First-principles data

Compound	Space group	System	Method	Remark	Result
Ba3Nb2S7	I4/mmm	neutral S vacancy (site 1 of 3), 24-atom cell, from the pure elements	rev-vdW-DF2	doubtful: it includes the strain energy of another functional's geometry	E_f 3.00 eV
NbRhNi2	Pmmn	(001) surface, 13.8 Å film	HSE	-	theoretical bandgap energy 0.00 eV
PtIr5Mo2	Amm2	Ti dopant on a Mo site (Ti_Mo) (site 2 of 2), 1 in every 8 substituted	r²SCAN	-	energy of substitution -2.17 eV
IrRuSrSi2(100) surface	I-4m2	12.5 Å slab	r²SCAN+SOC	-	electron work function 3.96 eV